Calculated properties

With r2SCAN, we obtain for rhombohedral IrLa₂Ba [#166] (-1% equibiaxial strain in (0001)) an electronic density of states near the Fermi level (within about 0.2 eV) of 0.886 states/eV per atom, an average Fermi velocity of 3.119 10⁵ m/s, an elastic strain energy of 1.702 meV/atom and a mean in-plane stress (negative in compression) of -0.623 GPa. With PBEsol, we obtain for cubic Zn₂AgZr [#225] an electronic density of states near the Fermi level (within about 0.2 eV) of 0.453 states/eV per atom, an average Fermi velocity of 5.064 10⁵ m/s, a Hill-averaged shear modulus GH of 45.72 GPa, a VRH-averaged elastic modulus E of 121.7 GPa, a C11 of 158.2 GPa and a C12 of 100.6 GPa. Calculations on rhombohedral ordered CdS₀.₆Se₀.₂Te₀.₂ [#160] (external pressure of 4 GPa) with WC yield an electronic density of states near the Fermi level (within about 0.2 eV) of 0.138 states/eV per atom. With PBEsol, we obtain for tetragonal Nb₅Te₄ [#87] an electronic density of states near the Fermi level (within about 0.2 eV) of 0.585 states/eV per atom.